First-principles data

rock-salt MgSe in Fm-3m, Ta substituting for Mg, 1 in 27
functional: PBEsol+SOC
net spin moment of the cell: 2.936 μB
largest spin moment on one atom: 1.526 μB
largest orbital moment on one atom, in size: 0.311 μB

tetragonal Rb$_{2}$SrCaAs$_{2}$ in No. 115, neutral antisite Rb on the Sr sublattice, 24 atoms/cell
functional: MVS
net spin moment of the cell: 0.999 μB
largest spin moment on one atom: 0.100 μB